Calculated properties

Q: What does PBE+D3 give for Mg2Si (Fm-3m)?
A: The top Γ-point phonon frequency ν$_{max}$ with the long-range dipole-dipole (LO-TO) correction is 354 1/cm and the ω$_{LO}$(q → 0) is 354 1/cm.
Experiment gives it a zone-centre LO phonon of 350 cm⁻¹ (300 K, free-carrier Drude term subtracted, dispersive Fourier reflection spectroscopy).

Task: estimate the r2SCANh result for orthorhombic antimony selenide iodide (SbSeI) (#62).
Answer: top Γ-point phonon frequency ν$_{max}$ with the long-range dipole-dipole (LO-TO) correction 231 1/cm